Computed values

1. diffusion of the interstitial B along the Σ11 (113)[1-10] symmetric tilt grain boundary in fluorite CoSi2: r²SCAN (remark: not checked against measurements; a path might leave an antisite behind; the defect's lowest form includes an antisite, and might come apart; some host atoms leave their sites in the lowest form) excess migration barrier over bulk for the easiest direction -0.93 eV, migration barrier in the easiest direction minus the bulk's, plus the segregation energy -0.89 eV
2. SiH2Cl2 adsorbed on fluorinated wurtzite ZnO(0001), with 5.6 bridging F per nm², coverage 0.92 per nm², intact: r²SCAN+rVV10 (remark: the slab has an unscreened polarization field; at best metastable, as a reacted form is lower in r2SCAN+rVV10; a bond of the surface opens) Bader charge on the adsorbate (net, positive for electron loss) 0.25 e, adsorption-induced vacuum level shift 0.24 eV
3. cubic Y$_{2}$O$_{3}$, N$_\text{O}$, spin magnetic moments of 2 and 1 μB in charge states +3 and +2, respectively: DD-r²SCAN (remark: it has rearranged away from the named sites; one charge is never the lowest (negative U); the host also self-traps holes; such barriers missed their lab check, and real ones can be far lower) classical hole capture barrier at charge +2 from the configuration coordinate diagram 0.05 eV, non-radiative hole-capture barrier by Marcus theory, starting from charge state +2 0.04 eV
4. hydroxylated (101) face of α-cristobalite SiO$_{2}$ with 4.9 OH nm⁻² present as single silanols, band of the bend of CH bonded to two C and Hf (the 5th highest in wavenumber of 5 such; 3 modes per cell) at the reacting site after the step O-Hf(C5H5)(NMe2)(OH)* + H2O → O-Hf(C5H5)(OH)2* + HNMe2 (earlier: HfCp(NMe2)3 binds at O-H and loses NMe2 as HNMe2, then H2O replaces the grafted group's NMe2 with OH, releasing HNMe2), in-plane cell area of 1.6 nm²: GGA-PBEsol (remark: such values missed their lab check in r2SCAN+rVV10; the product may have lower forms) intensity-weighted band center in the harmonic approximation 790 1/cm
5. a Ga dangling bond (backed by three N) with added H near the interface of SiO2 on GaN(1-100), 0.7 Å into the GaN from interface 2: HISS (remark: one site in one model; a lower structure may be missing; not checked against measurements) E$_{pass}$ (vs. H$_{2}$ molecules, E$_{F}$ at GaN midgap, exothermic if negative) 0.16 eV
6. MeCpPtMe3/Mo(110), bare surface, adsorbed without dissociation, 0.89/nm²: r²SCAN+rVV10 (remark: this method missed its lab check; partly dissociated, with a bond stretched by over 18%) E$_{ads}$ (negative for stable adsorption) -5.05 eV
7. In on P's site near the interface of Al2O3 on In-terminated InP(001), 1.1 Å into the InP from interface 2, the lower cation-terminated (001) face of InP against Al2O3, at a site bonded to 4 In: TASK (remark: one site in one model; a metastable level in HSE06; includes a wider rearrangement of the stack; the same calculation in HSE06 missed its lab check) trap energy E$_{T}$ − E$_{V}$ for the +2/+1 transition, with respect to the InP valence band 0.75 eV, trap energy E$_{T}$ − E$_{V}$ for the +1/0 transition, with respect to the InP valence band 0.68 eV
8. adsorbed Si$_{3}$H$_{8}$ reacting with adsorbed Cl to give adsorbed SiH$_{3}$SiH$_{2}$SiH$_{2}$ plus adsorbed HCl on the Si-terminated (110) surface of Mo$_{3}$Si precovered with 8.9 Cl per nm², in-plane cell area 1.35 nm²: r²SCAN+rVV10//rev-vdW-DF2 (remark: the same calculation in rev-vdW-DF2 missed its lab check on clean surfaces' barriers; the barrier may be too high, as the path starts above the reactants' lowest state; the layer rearranges into a higher form than its reference, and a lower one may exist; it binds differently on the clean surface) difference in gas-referenced transition-state energy between the covered and clean surfaces (covered − clean) 5.41 eV
9. a-HfO$_{2}$ on monolayer MoS$_{2}$, O vacancy (charge +2; 4.2 Å into the amorphous HfO2 from the interface; nearest its centre are O at 1.8 Å, Hf at 2.3 Å and Hf at 2.4 Å) in a stack: PBEsol on HSE06+D3(BJ) geometries (remark: atoms' shifts narrowly missed their lab check; one small model of the interface) defect-induced initial-state ΔE$_{B}$(O 1s) for one atom at a distance of 1.8 Å from the defect center 1.02 eV, defect-induced initial-state ΔE$_{B}$(Hf 4f) for one atom at a distance of 2.3 Å from the defect center 0.48 eV, defect-induced initial-state ΔE$_{B}$(Hf 4f) for one atom at a distance of 2.4 Å from the defect center 0.53 eV, defect-induced O 1s BE shift without final-state effects (one atom 2.4 Å from the defect center, lower signed value of the 2 site types there) 0.51 eV, change in O 1s binding energy on introducing the defect (initial-state model, single atom, higher in value of 2 kinds of site 2.4 Å from the defect centre) 0.83 eV, defect-induced initial-state ΔE$_{B}$(Hf 4f) for one atom at a distance of 2.5 Å from the defect center 0.73 eV
10. bilayer of MoSSe (Se-Mo-S from the bottom) on MoSSe (S-Mo-Se from the bottom) with its upper layer shifted 1/6 of the cell's long diagonal from AbA AbA stacking, under a vertical pressure of 1 GPa, sites lettered from the bottom, anions in capitals, AbA BcB is at 1/3: r²SCAN+rVV10 (remark: not checked against measurements) stacking energy (enthalpy) relative to AbA BcB 57.92 meV per unit cell, interlayer separation measured between the facing planes of atoms 3.496 angstrom, Δφ (electrostatic potential in vacuum, above minus below) -8.2 mV
11. AlN (wurtzite), Mg content 16.7% and Hf content 16.7% of cation sites, (0001) film, in-plane biaxial strain -1%, a single quasi-random Al$_{32}$Mg$_{8}$Hf$_{8}$N$_{48}$ configuration, best (lowest) unconstrained path found for reversing P in 48 f.u.: r²SCAN+rVV10 (remark: not checked against measurements) activation barrier for ferroelectric switching 71.1 meV per formula unit
12. wurtzite GaN (P63mc), Mn on Ga's site next to a vacancy of N, net spin 5 μB at charge 0 and 4 μB at charge -1: HSE ΔQ in the one-dimensional configuration coordinate diagram (0/-1) 2.81 amu^½ Å, largest single-atom relaxation between charge states 0 and -1 0.21 angstrom
13. monoclinic HfO$_{2}$, La$_\text{Hf}$-Cu$_\text{i}$, total magnetization (μB): 0 for q = +2, 1 for q = +1, metastable minimum for q = +1: DD-r²SCAN (remark: such values missed their lab check) Franck–Condon relaxation energy in charge state +2 after a vertical transition from charge state +1 1.06 eV, Huang–Rhys factor on the q = +2 potential energy surface, starting from the q = +1 structure 22, energy of the effective phonon mode at charge +2, 1D configuration coordinate for the +2/+1 transition 41 meV, Franck–Condon relaxation energy in charge state +1 after a vertical transition from charge state +2 1.16 eV, Huang–Rhys factor on the q = +1 potential energy surface, starting from the q = +2 structure 25, energy of the effective phonon mode at charge +1, 1D configuration coordinate for the +2/+1 transition 40 meV
14. Si0.5Ge0.5(100)-(2×1), with one H on each dimer atom, etch step (*Ge)2(*SiH)Ge• + CF4(g) → (*Ge)2(*SiH)GeF + CF3(g) (the dangling bond taking F from CF4), 1.22 nm² cell: rev-vdW-DF2//r²SCAN+rVV10 (remark: not checked against measurements; one random arrangement of the alloy) pre-reaction adsorption energy (negative = favorable) -0.16 eV, energy of the separated products relative to the separated reactants 0.70 eV, reaction energy from separated reactants to adsorbed products 0.52 eV, desorption energy of the gas-phase product 0.18 eV
15. zinc blende AlAs, O$_\text{As}$-Si$_\text{Al}$, ground-state configuration in each charge state: HSE (remark: not checked against measurements) defect relaxation volume for q = 0 -27.2 Å^3, biaxial strain coefficient of the formation energy, (001) plane, tensile strain positive, charge state q = 0 135 meV/%, minimum ∂E$_{form}$/∂ε over orientations, uniaxial tension along [110] with lateral relaxation, charge state 0 2 meV/%, highest slope of formation energy vs. tensile strain among defect orientations, uniaxial stress along [110], charge 0 130 meV/%
16. aqueous Ga-As scission with HF as the etching species (Ga(OH)$_{2}$(H$_{2}$O)-AsH$_{2}$ cluster for GaAs), 1 M etchant, 4 more waters treated explicitly, direct channel with no intermediate adduct, distinct from the lowest-lying path found: LC-ωPBE-D3(BJ)/SMD//B3LYP-D4 (remark: this method missed its lab check; the metal has fewer neighbors than in many solids, so may react far more easily than its film; the metal may hold too few waters; ωB97M-V's barriers on metals are below measured ones) maximum Gibbs energy rise from the reactants or any minimum to a later transition state at 25 °C 69.9 kJ/mol
17. rhombohedral LiNbO$_{3}$ (#161), Pt$_\text{i}$: r²SCAN with HSE06 band edges (remark: a lower state may be missing; spin-orbit coupling matters here, and is left out; less sure for a partly filled d or f shell; an unsure finite-size correction; the carriers may be the host's own; a charge may not be stable; the host's gap is unsure; the guest may have taken a host atom's site) charge-state transition level (6+/5+) referenced to the VBM 0.63 eV, charge-state transition level (6+/5+) under the CBM 4.40 eV
18. C (Fd-3m), Ce on C's site, charge +2: HSE06 (partly with r²SCAN force constants) + T-matrix (remark: not checked against measurements; from a small supercell, whose images affect the defect strongly) frequency of the lowest phonon-scattering resonance, sharp or broad, determined from scattering phase shifts 5.2 THz
19. bare amorphous Al2O3, etch step NF3(g) → 2 F (each on 1 Al) + NF (on 2 Al and 2 O), with the surface's Al-O formed, and Al-O parted (NF3 breaking its N-F bond), 1.11 nm² cell: HSE06-D3(BJ)//r²SCAN+rVV10 (remark: not checked against measurements; one patch of a glass that a learned potential made) pre-reaction adsorption energy (negative = favorable) -0.42 eV, E(product) − E(separated reactants) -4.03 eV
20. adsorbate-free Si(001)-(2×1), reaction H2S(g) → SH* + H* (dissociative adsorption) at facing atoms of two dimer rows (bare Si and bare Si), A = 2.36 nm² per surface cell: RPBE//r²SCAN+rVV10 (remark: not checked against measurements) adsorption energy prior to reaction, negative for binding -0.50 eV
21. near-interfacial O_i defect in an a-La$_{2}$O$_{3}$/a-SiO$_{2}$ stack, z = 3.2 Å into a-La$_{2}$O$_{3}$ (z = 0 at interface 1), bonding neighbors: q = +2, 4 La + 1 O, and q = -2, 4 La: HSE (remark: one site in one model; a metastable level; includes a wider rearrangement of the stack; the defect moves or rebonds away from this site; not converged with the cell's size; its depth differs with its charge; this method missed its lab check; includes rebonding) Franck–Condon (vertical) transition level from charge -1 to -2, above E$_{v}$ of a-La$_{2}$O$_{3}$ 3.03 eV, lattice relaxation energy following the vertical -1 → -2 transition 2.12 eV, ΔQ = (Σ m$_{i}$ ΔR_i²)^½ between charge states -1 and -2 30.3 amu^½ Å
22. amorphous indium gallium zinc oxide with an atomic ratio of In:Ga:Zn = 1:3:2, O atom (neighbours Ga at 1.91 Å (which has 4 O), Zn at 1.97 Å (3 O), Zn at 2.15 Å (4 O), In at 2.16 Å (5 O)), sample 8, generated by quenching, no defect introduced, smeared by 1 eV, energy axis anchored to the peak position measured for ZnO: LAK with a full core hole on r²SCAN geometries (remark: not checked against measurements; a learned potential made the glass) O K-edge XANES peak height (absolute cross section, peak 1 of 2) 1.04 Mb, O K-edge absorption cross section at the 2nd of 2 peaks 0.76 Mb
23. BN (F-43m), interstitial Ta: r²SCAN (remark: the guest may have taken a host atom's site) minimum Ta–N interatomic distance in charge state +3 1.85 angstrom, minimum Ta–N interatomic distance in charge state +1 1.84 angstrom, minimum Ta–N interatomic distance in charge state 0 1.87 angstrom
24. bulk GaSb (F-43m) in which 3.12% of the antimony sites are occupied by germanium (impurity density 5.5×10²⁰ cm⁻³), periodically arranged neutral dopants, cell fixed to the undoped r2SCAN+rVV10 one: r²SCAN (remark: the same calculation in HSE06 missed its lab check) Δm*$_{opt}$/m*$_{opt}$ due to SOC (undoped host, rigid bands, same p) 27 %
25. C_N in a stack of (010)-oriented m-HfO$_{2}$ between (001)-oriented TiN electrodes with an O excess of 7.5 nm⁻², outermost electrode layer at interface 1, site coordinated by 5 Ti, 9.4×10¹³ cm⁻²: r²SCAN (remark: one site in one model; not checked against measurements) energy of formation with respect to graphite and isolated N$_{2}$ molecules, with the Fermi level set by the electrode 2.48 eV
26. hydroxylated m-ZrO$_{2}$($\bar{1}$11) at a bridging OH coverage of 4.5 nm⁻², Ga atom (in C2H6Ga; bonded to 2 C, and to 2 O of the surface) of the adsorbed product of the step O-H* + GaMe3 → O-GaMe2* + CH4, adsorption density 0.75 nm⁻²: r²SCAN ΔSCF on r²SCAN+rVV10 geometries (remark: not checked against measurements; the product may have lower forms) ΔE$_{B}$(Ga 2p3/2) with Ga bonded to 3 C in gas-phase GaMe3 as zero -1.86 eV, initial-state term of the Ga 2p3/2 BE shift, ref. Ga bonded to 3 C in gaseous GaMe3 -0.63 eV, final-state relaxation contribution to the Ga 2p3/2 XPS shift relative to Ga bonded to 3 C in the gas-phase GaMe3 molecule -1.23 eV
27. OH-terminated β-Ga$_{2}$O$_{3}$(010) with 5.8 terminal OH/nm² plus 5.8 bridging OH/nm², reaction O-H* + Ga(NMe2)3 → O-Ga(NMe2)2* + HNMe2 (first ligand exchange), A = 1.37 nm² per surface cell: rev-vdW-DF2//r²SCAN+rVV10 (remark: not checked against measurements; a surface atom is also pulled from its site; other bonds change too) overall reaction energy, from separated reactants to separated products -1.38 eV, E$_{des}$ of the gaseous product 0.08 eV
28. RuCl₂(CO)₃ adsorbed on the Al-terminated (100) face of RuAl after preadsorption of 1.9 CH₃CH(CH₂)CH₃ species per nm², supercell area of 1.07 nm²: r²SCAN+rVV10//rev-vdW-DF2 (remark: the same calculation in rev-vdW-DF2 missed its lab check on clean surfaces; it may split as it lands) adsorption energy (negative values indicate binding) -4.55 eV
29. Si$_{3}$H$_{8}$* → SiH$_{3}$SiH$_{2}$SiH$_{2}$* + H* on F-precovered, Si-terminated TaSi$_{2}$(10$\bar{1}$2) (15.7 F/nm²), in-plane cell area 1.53 nm²: harmonic transition-state theory on optB88-vdW//rev-vdW-DF2 (remark: the same calculation in rev-vdW-DF2 missed its lab check on clean surfaces' barriers; the layer has a lower arrangement that the search missed; the surface itself rearranges; counts from the reactant's rearranged layer; the search may have missed a lower arrangement of the layer; may include a further rebuilding of the surface) log10 of the reactive sticking probability at 300 °C, assuming no blocking by the layer -6.4
30. β-SiC, P$_\text{Si}$-V$_\text{Si}$, 3C structure, net charge 0, Cs-symmetric geometry: RPBE at r²SCAN's lattice (remark: the ground state's spin is unsure) shortest P–C bond length at the defect 1.760 angstrom
31. H-terminated Ge(001)-(2×1), reaction SnCl2(g) + H* → SnHCl2* (insertion in a surface bond) at a surface Ge atom, A = 2.56 nm² per surface cell: r²SCAN+rVV10 (remark: not checked against measurements; a lower path may exist) E$_{a}$ (relative to the adsorbed state) 1.45 eV, E$_{TS}$ − E(separated reactants) 0.68 eV, E$_{a}$,rev 1.37 eV, max(E$_{j}$ − E$_{i}$) over all states i and later states j of the reaction path 1.45 eV
32. Al$_{3}$Sc (#221), P randomly substituted for Al, Al-site fraction 8%, overall site fraction 5.8/100: GGA-PBEsol ρ$_{calc}$ 3.14 g/cm3, volume dilatation referred to a perfect lattice of as many sites (uncertain by no less than 0.5 percentage points) -1.2 %